Calculated properties

Task: estimate the ωB97M-V/C-PCM//B3LYP-D4 result for the Ge wet-etch step modeled by Ge-Ge cleavage of the GeH2(GeH3)-GeH3 cluster with F⁻(aq) (3 extra explicit H2O, [etchant] = 1 M, direct route, no adduct) (remark: this method missed its lab check; the change with temperature is unreliable; ωB97M-V's barriers for Ge and SiGe are far above those from measured etch rates).
Answer: log10 of the pseudo-first-order Eyring rate constant per bond in s⁻¹ at 80 °C and 1 mol/L etchant -10.5

Task: estimate the PBE0-D3(BJ)/SMD//B3LYP-D4 result for the aqueous cleavage of the Ge-Ge bond of Ge(GeH3)(OH)2-GeH3 (a cluster model of germanium) by water (helped by ethylenediamine) (3 extra explicit H2O, [etchant] = 1 M, associative pathway) (remark: this method missed its lab check; the change with temperature is unreliable; ωB97M-V's barriers for Ge and SiGe are far above those from measured etch rates).
Answer: log10 of the pseudo-first-order Eyring rate constant per bond in s⁻¹ at 80 °C and 1 mol/L etchant -1.2

Q: What does PBE0-D3(BJ)/SMD//B3LYP-D4 give for the aqueous cleavage of the Ti-O bond of TiF3-OTi(OH)3 (a cluster model of TiO2) by water (3 further explicit waters, in pure water, hydrolysis) (remark: this method missed its lab check; the change with temperature is unreliable; the metal has fewer neighbors than in many solids, so may react far more easily than its film; the metal may hold too few waters; ωB97M-V's barriers on metals are below measured ones; forms with a further bridge, which can be much lower, were left out)?
A: The lg(k/s⁻¹) per bond from Eyring theory in pure H2O at 80 °C is 4.9 and the lg(k/s⁻¹) per bond from Eyring theory in pure H2O at 160 °C is 6.2.

Q: What does LC-ωPBE-D3(BJ)/SMD//B3LYP-D4 give for the aqueous cleavage of the Ge-H bond of GeH(GeH3)2-H (a cluster model of germanium) by water (6 further explicit waters, in pure water, direct path with no adduct) (remark: this method missed its lab check; the change with temperature is unreliable; ωB97M-V's barriers for Ge and SiGe are far above those from measured etch rates)?
A: The lg(k/s⁻¹) per bond from Eyring theory in pure H2O at 80 °C is -16.7 and the lg(k/s⁻¹) per bond from Eyring theory in pure H2O at 160 °C is -12.8.

Q: What does LC-ωPBE-D3(BJ)/SMD//B3LYP-D4 give for the aqueous-phase Si-O bond-breaking reaction between the H2PO4⁻ anion and Si(OH)3-OH (3 extra explicit H2O, [etchant] = 1 M, associative pathway) (remark: this method missed its lab check; the change with temperature is unreliable)?
A: The log10 of the pseudo-first-order Eyring rate constant per bond in s⁻¹ at 80 °C and 1 mol/L etchant is 3.2 and the log10 of the pseudo-first-order Eyring rate constant per bond in s⁻¹ at 160 °C and 1 mol/L etchant is 3.3.

Q: What does PBE0-D3(BJ)/SMD//B3LYP-D4 give for the aqueous oxidation of the Si-As bond of SiH2(OH)-AsH2 (a cluster model of arsenic-doped silicon) by peracetic acid (3 additional explicit water molecules, 1 M etchant, stepwise oxidation) (remark: this method missed its lab check; the change with temperature is unreliable; B3LYP-D4 and ωB97M-V disagree, so the saddle may be misplaced)?
A: The log10 of the pseudo-first-order Eyring rate constant per bond in s⁻¹ at 80 °C and 1 mol/L etchant is 0.7.

Q: What does LC-ωPBE-D3(BJ)/SMD//B3LYP-D4 give for the aqueous cleavage of the Sn-O bond of Sn(OH)3-OGa(OH)2(H2O) (a cluster model of an oxide of In, Ga, Zn or Sn, such as IGZO or ITO) by HF2⁻ (3 extra explicit H2O, [etchant] = 1 M, incoming ligand coordinates to the metal first) (remark: this method missed its lab check; the change with temperature is unreliable; the metal has fewer neighbors than in many solids, so may react far more easily than its film; the metal may hold too few waters; ωB97M-V's barriers on metals are below measured ones; forms with a further bridge, which can be much lower, were left out)?
A: The log10 of the pseudo-first-order Eyring rate constant per bond in s⁻¹ at 80 °C and 1 mol/L etchant is 5.9.

Q: What does r2SCAN-D4/SMD//B3LYP-D4 give for the aqueous cleavage of the Si-O bond of SiF3-OPO(OH)2 (a cluster model of phosphosilicate glass) by OH⁻ (3 further explicit waters, etchant at 1 mol/L, associative path) (remark: this method missed its lab check; the change with temperature is unreliable)?
A: The log10 of the pseudo-first-order Eyring rate constant per bond in s⁻¹ at 80 °C and 1 mol/L etchant is 9.3.

Q: What does ωB97M-V/C-PCM//B3LYP-D4 give for the oxidation of the Ge-Si bond in the SiGe cluster model GeH2(SiH3)-SiH3 by aqueous peracetic acid (oxidation by a one-step mechanism, 1 mol dm⁻³ etchant, 3 explicit water molecules added) (remark: this method missed its lab check; the change with temperature is unreliable; ωB97M-V's barriers for Ge and SiGe are far above those from measured etch rates)?
A: The log10 of the pseudo-first-order Eyring rate constant per bond in s⁻¹ at 80 °C and 1 mol/L etchant is -7.2.

Q: What does ωB97M-V/C-PCM//B3LYP-D4 give for the hydrolytic cleavage of the Si–H bond in SiH(SiH3)2-H (a cluster representing silicon) in liquid water (model with 3 extra explicit waters, reacting associatively in pure water) (remark: this method missed its lab check; the change with temperature is unreliable)?
A: The lg(k/s⁻¹) per bond from Eyring theory in pure H2O at 80 °C is -8.8 and the lg(k/s⁻¹) per bond from Eyring theory in pure H2O at 160 °C is -6.4.

Q: What does r2SCAN-D4/SMD//B3LYP-D4 give for aqueous-phase Si–O bond scission in the SiO2 cluster model Si(OH)3-OSi(OH)3 by CH3COOH (3 extra explicit H2O, [etchant] = 1 M, associative pathway) (remark: this method missed its lab check; the change with temperature is unreliable)?
A: The log10 of the pseudo-first-order Eyring rate constant per bond in s⁻¹ at 80 °C and 1 mol/L etchant is 1.0.

Task: estimate the LC-ωPBE-D3(BJ)/SMD//B3LYP-D4 result for Si–H bond rupture in aqueous medium with F⁻ as the etching species (SiGe represented by the cluster Si(GeH3)2(OH)–H) (3 extra explicit H2O, [etchant] = 1 M, associative pathway) (remark: this method missed its lab check; the change with temperature is unreliable; rough, as its top isn't a saddle).
Answer: log10 of the pseudo-first-order Eyring rate constant per bond in s⁻¹ at 80 °C and 1 mol/L etchant -3.5

Q: What does LC-ωPBE-D3(BJ)/SMD//B3LYP-D4 give for the aqueous cleavage of the Ge-H bond of GeH(SiH3)F-H (a cluster model of SiGe) by HF2⁻ (3 further explicit waters, etchant at 1 mol/L, associative path) (remark: this method missed its lab check; the change with temperature is unreliable; ωB97M-V's barriers for Ge and SiGe are far above those from measured etch rates)?
A: The log10 of the pseudo-first-order Eyring rate constant per bond in s⁻¹ at 80 °C and 1 mol/L etchant is -7.2.

Task: estimate the LC-ωPBE-D3(BJ)/SMD//B3LYP-D4 result for the Si–Si bond-breaking reaction in H2O solution between the OH⁻ anion and the SiH-Si backbond of the H-saturated Si9 single-dimer cluster representing the Si(100) surface (3 extra explicit H2O, [etchant] = 1 M, associative pathway) (remark: this method missed its lab check; the change with temperature is unreliable).
Answer: log10 of the pseudo-first-order Eyring rate constant per bond in s⁻¹ at 80 °C and 1 mol/L etchant 0.8

Task: estimate the LC-ωPBE-D3(BJ)/SMD//B3LYP-D4 result for the aqueous cleavage of the Si-O bond of Si(OH)-O at a bridgehead of the cage Si(OSiH2O)3SiH (a cluster model of SiO2) by water (model with 3 extra explicit waters, reacting associatively in pure water) (remark: this method missed its lab check; the change with temperature is unreliable).
Answer: lg(k/s⁻¹) per bond from Eyring theory in pure H2O at 80 °C -2.1 and lg(k/s⁻¹) per bond from Eyring theory in pure H2O at 160 °C -1.2

Q: What does PBE0-D3(BJ)/SMD//B3LYP-D4 give for the aqueous cleavage of the B-N bond of B(OH)2-NHBH2 (a cluster model of boron nitride) by HF (3 extra explicit H2O, [etchant] = 1 M, associative pathway) (remark: this method missed its lab check; the change with temperature is unreliable)?
A: The log10 of the pseudo-first-order Eyring rate constant per bond in s⁻¹ at 80 °C and 1 mol/L etchant is 1.9.

Task: estimate the r2SCAN-D4/SMD//B3LYP-D4 result for the aqueous cleavage of the Hf-N bond of Hf(NH2)3-NHHf(NH2)3 (a cluster model of a nitrogen-rich nitride of Hf) by water (pure-water hydrolysis, 3 explicit water molecules added) (remark: this method missed its lab check; the change with temperature is unreliable; the metal has fewer neighbors than in many solids, so may react far more easily than its film; the metal may hold too few waters; ωB97M-V's barriers on metals are below measured ones; forms with a further bridge, which can be much lower, were left out).
Answer: lg(k/s⁻¹) per bond from Eyring theory in pure H2O at 80 °C 6.2 and lg(k/s⁻¹) per bond from Eyring theory in pure H2O at 160 °C 7.4

Task: estimate the ωB97M-V/C-PCM//B3LYP-D4 result for the aqueous oxidation of the Si-Ge bond of SiH2(GeH3)-GeH3 (a cluster model of SiGe) by peracetic acid with HF (one-step oxidation by 1 molar preassociated etchant with 3 added explicit waters) (remark: this method missed its lab check; the change with temperature is unreliable; ωB97M-V's barriers for Ge and SiGe are far above those from measured etch rates).
Answer: decadic logarithm of the Eyring–Polanyi rate per bond in s⁻¹ at 80 °C with the pre-formed etchant complex at 1 mol dm⁻³ -7.7

Task: estimate the LC-ωPBE-D3(BJ)/SMD//B3LYP-D4 result for the aqueous cleavage of the In-O bond of In(OH)2(H2O)-OZn(OH)(H2O)2 (a cluster model of an oxide of In, Ga, Zn or Sn, such as IGZO or ITO) by F⁻ (3 extra explicit H2O, [etchant] = 1 M, incoming ligand coordinates to the metal first) (remark: this method missed its lab check; the change with temperature is unreliable; the metal has fewer neighbors than in many solids, so may react far more easily than its film; the metal may hold too few waters; ωB97M-V's barriers on metals are below measured ones; forms with a further bridge, which can be much lower, were left out).
Answer: log10 of the pseudo-first-order Eyring rate constant per bond in s⁻¹ at 80 °C and 1 mol/L etchant 5.1

Q: What does DLPNO-CCSD(T)/CBS//B3LYP-D4 plus ωB97M-V/SMD solvation give for H3O⁺-assisted Si–O bond cleavage by HF in the low-k organosilicate cluster model Si(CH3)(OH)2-OH in aqueous solution (associative route in 1 M pre-associated etchant with 3 extra explicit solvent waters) (remark: this method missed its lab check; the change with temperature is unreliable)?
A: The decadic logarithm of the Eyring–Polanyi rate per bond in s⁻¹ at 80 °C with the pre-formed etchant complex at 1 mol dm⁻³ is 0.3.

Q: What does LC-ωPBE-D3(BJ)/SMD//B3LYP-D4 give for the aqueous-phase hydrolysis of the Y-O linkage by H3O⁺ in the Y(OH)F(H2O)-OY(OH)2(H2O) cluster representing Y2O3 (1 M etchant, +3 explicit H2O, hydrolytic cleavage) (remark: this method missed its lab check; the change with temperature is unreliable; the metal has fewer neighbors than in many solids, so may react far more easily than its film; the metal may hold too few waters; ωB97M-V's barriers on metals are below measured ones; forms with a further bridge, which can be much lower, were left out)?
A: The log10 of the pseudo-first-order Eyring rate constant per bond in s⁻¹ at 80 °C and 1 mol/L etchant is 5.8 and the log10 of the pseudo-first-order Eyring rate constant per bond in s⁻¹ at 160 °C and 1 mol/L etchant is 6.9.

Q: What does r2SCAN-D4/SMD//B3LYP-D4 give for aqueous Si-O scission with the H3PO4/H3O⁺ pair as the etchant (Si(OSiH3)(OH)2-OSiH3 cluster for SiO2) (associative route in 1 M pre-associated etchant with 3 extra explicit solvent waters) (remark: this method missed its lab check; the change with temperature is unreliable)?
A: The decadic logarithm of the Eyring–Polanyi rate per bond in s⁻¹ at 80 °C with the pre-formed etchant complex at 1 mol dm⁻³ is 1.7 and the decadic logarithm of the Eyring–Polanyi rate per bond in s⁻¹ at 160 °C with the pre-formed etchant complex at 1 mol dm⁻³ is 1.8.

Q: What does PBE0-D3(BJ)/SMD//B3LYP-D4 give for the aqueous oxidation of the Si-Si bond of Si(BH3⁻)(SiH3)(OH)-SiH3 (a cluster model of silicon with boron) by peracetic acid (oxidation by a one-step mechanism, 1 mol dm⁻³ etchant, 3 explicit water molecules added) (remark: this method missed its lab check; the change with temperature is unreliable)?
A: The log10 of the pseudo-first-order Eyring rate constant per bond in s⁻¹ at 80 °C and 1 mol/L etchant is -2.4.

Task: estimate the ωB97M-V/C-PCM//B3LYP-D4 result for the aqueous cleavage of the Zr-O bond of ZrF3-OZr(OH)3 (a cluster model of ZrO2) by OH⁻ (3 further explicit waters, etchant at 1 mol/L, hydrolysis) (remark: this method missed its lab check; the change with temperature is unreliable; the metal has fewer neighbors than in many solids, so may react far more easily than its film; the metal may hold too few waters; ωB97M-V's barriers on metals are below measured ones; forms with a further bridge, which can be much lower, were left out).
Answer: log10 of the pseudo-first-order Eyring rate constant per bond in s⁻¹ at 80 °C and 1 mol/L etchant 2.1

Q: What does r2SCAN-D4/SMD//B3LYP-D4 give for the aqueous cleavage of the Si-N bond of Si(SiH3)(NH2)2-NHSiH3 (a cluster model of silicon-rich nitride) by acid hydrolysis with H3O⁺ (3 extra explicit H2O, [etchant] = 1 M, associative pathway) (remark: this method missed its lab check; the change with temperature is unreliable; probably overstates the barrier, as another protonated group would leave first; ωB97M-V's Si-N barriers are far below those from measured etch rates)?
A: The log10 of the pseudo-first-order Eyring rate constant per bond in s⁻¹ at 80 °C and 1 mol/L etchant is 4.5 and the log10 of the pseudo-first-order Eyring rate constant per bond in s⁻¹ at 160 °C and 1 mol/L etchant is 5.8.

Q: What does r2SCAN-D4/SMD//B3LYP-D4 give for HO2⁻-mediated Ge–H bond oxidation of the SiGe model cluster Ge(SiH3)F2–H in aqueous solution (3 additional explicit water molecules, 1 M etchant, stepwise oxidation) (remark: this method missed its lab check; the change with temperature is unreliable; ωB97M-V's barriers for Ge and SiGe are far above those from measured etch rates)?
A: The log10 of the pseudo-first-order Eyring rate constant per bond in s⁻¹ at 80 °C and 1 mol/L etchant is 2.1.

Q: What does PBE0-D3(BJ)/SMD//B3LYP-D4 give for the aqueous cleavage of the Si-N bond of Si(OH)2-NH in the ring Si(OH)2NH(SiH2NH)3 (a cluster model of silicon nitride) by HF with H3O⁺ (3 further explicit waters, etchant at 1 mol/L, its parts already together, associative path) (remark: this method missed its lab check; the change with temperature is unreliable; ωB97M-V's Si-N barriers are far below those from measured etch rates)?
A: The decadic logarithm of the Eyring–Polanyi rate per bond in s⁻¹ at 80 °C with the pre-formed etchant complex at 1 mol dm⁻³ is 7.1.

Task: estimate the LC-ωPBE-D3(BJ)/SMD//B3LYP-D4 result for Si-H oxidation in SiH(GeH3)2-H (SiGe model cluster) by CH3COOOH(aq) (oxidation by a one-step mechanism, 1 mol dm⁻³ etchant, 3 explicit water molecules added) (remark: this method missed its lab check; the change with temperature is unreliable; B3LYP-D4 and ωB97M-V disagree, so the saddle may be misplaced).
Answer: log10 of the pseudo-first-order Eyring rate constant per bond in s⁻¹ at 80 °C and 1 mol/L etchant -12.8

Q: What does LC-ωPBE-D3(BJ)/SMD//B3LYP-D4 give for the cleavage of the In–As bond by H2SO4 in water for the In(OH)2(H2O)-AsH2 cluster model of InAs (with 3 extra waters treated explicitly, 1 mol L⁻¹ preassembled etchant, metal first coordinates the incoming group) (remark: this method missed its lab check; the change with temperature is unreliable; the metal has fewer neighbors than in many solids, so may react far more easily than its film; the metal may hold too few waters; ωB97M-V's barriers on metals are below measured ones)?
A: The decadic logarithm of the Eyring–Polanyi rate per bond in s⁻¹ at 80 °C with the pre-formed etchant complex at 1 mol dm⁻³ is 1.6 and the decadic logarithm of the Eyring–Polanyi rate per bond in s⁻¹ at 160 °C with the pre-formed etchant complex at 1 mol dm⁻³ is 3.6.

Task: estimate the ωB97M-V/C-PCM//B3LYP-D4 result for the aqueous cleavage of the Ti-O bond of Ti(OH)2F-OTi(OH)3 (a cluster model of TiO2) by F⁻ (3 further explicit waters, etchant at 1 mol/L, a path on which the metal first binds the new group) (remark: this method missed its lab check; the change with temperature is unreliable; the metal has fewer neighbors than in many solids, so may react far more easily than its film; the metal may hold too few waters; ωB97M-V's barriers on metals are below measured ones; forms with a further bridge, which can be much lower, were left out).
Answer: log10 of the pseudo-first-order Eyring rate constant per bond in s⁻¹ at 80 °C and 1 mol/L etchant 5.7

Q: What does LC-ωPBE-D3(BJ)/SMD//B3LYP-D4 give for hydrolysis of the Sc–O bond in the Sc2O3 cluster model Sc(OH)2(H2O)-OSc(OH)2(H2O) by H2O in aqueous solution (pure-water hydrolysis, 3 explicit water molecules added) (remark: this method missed its lab check; the change with temperature is unreliable; the metal has fewer neighbors than in many solids, so may react far more easily than its film; the metal may hold too few waters; ωB97M-V's barriers on metals are below measured ones; forms with a further bridge, which can be much lower, were left out)?
A: The lg(k/s⁻¹) per bond from Eyring theory in pure H2O at 80 °C is 6.7 and the lg(k/s⁻¹) per bond from Eyring theory in pure H2O at 160 °C is 7.7.

Q: What does r2SCAN-D4/SMD//B3LYP-D4 give for the aqueous cleavage of the Si-Si bond of SiH3-SiH3 (a cluster model of silicon) by HF with acetic acid (3 further explicit waters, etchant at 1 mol/L, its parts already together, direct path with no adduct) (remark: this method missed its lab check; the change with temperature is unreliable)?
A: The decadic logarithm of the Eyring–Polanyi rate per bond in s⁻¹ at 80 °C with the pre-formed etchant complex at 1 mol dm⁻³ is -3.8.